{"compound": "MgO(111) (hydroxylated, bridging OH: 13.1 nm⁻²)", "system": "O atom (in ClMoO2; bonded to Mo; accepting an H bond from O; one of 2 alike) of the adsorbed product of the step O-H* + MoO2Cl2 → O-MoO2Cl* + HCl, coverage 1.09 per nm²", "method": "HSE06 ΔSCF on r2SCAN+rVV10 geometries", "remark": "not checked against measurements; the product may have lower forms; less sure, as electrons probably drifted into a level that the hole pulls down", "O 1s CLS vs. Mo-bonded O in gas-phase MoO2Cl2 [eV]": -5.13}
{"compound": "InGaZnO4 quenched into the amorphous state at 270 K ps⁻¹", "system": "O atom (neighbours Ga at 1.81 Å (which has 4 O), Ga at 1.82 Å (4 O), Zn at 2.00 Å (4 O); 2.37 Å from the defect) at an O vacancy (charge +2; the missing O was bonded to 1 In, 1 Ga and 1 Zn; nearest metals Zn at 2.0 Å, In at 2.3 Å, Ga at 2.5 Å, Zn at 3.1 Å and In at 3.3 Å)", "method": "HSE06 ΔSCF on r2SCAN geometries", "remark": "not checked against measurements; a learned potential made the glass; without the cell's charged background, about 0.2 eV higher per unit of positive charge", "ΔBE(O 1s) relative to the O mean in the defect-free film [eV]": 1.05}